First-principles data

rhombohedral molybdenum disulphide, Mo-site Sc (ScMo) by HSE06 => distance from the Sc atom to its nearest neighbour, S (charge -1) 2.49 Å, displacement of the Sc atom from the lattice site (charge -1) 0.01 Å, distance from the Sc atom to its nearest neighbour, S (charge -2) 2.48 Å, displacement of the Sc atom from the lattice site (charge -2) 0.01 Å, distance from the Sc atom to its nearest neighbour, S (charge -3) 2.48 Å, displacement of the Sc atom from the lattice site (charge -3) 0.01 Å